| compound | symmetry | system | theory | result |
|---|---|---|---|---|
| monoclinic SnGe2Te3 | Cm, monoclinic | - | DFT-HSE06 | formation energy from the elements -0.12 eV/atom |
| CuPt-ordered Ga2SbAs | R3m | 1 + 1 superlattice | DFT-PBEsol | atomic volume 25.6 A^3/atom |
| rhombohedral Nb2MoS6 | R-3, rhombohedral | - | vdW-DF-cx | density of states within about 0.2 eV of the Fermi energy 0.513 states/eV per atom |
| Lu2Mn3NiSn4 | C222 | on the lattice of Lu2Mn3NiGe4 | PBEsol+DMFT | max. long-lived d moment (PM state) 2.056 μ_B; maximum short-time (τ = 0) d-shell moment 2.620 μ_B |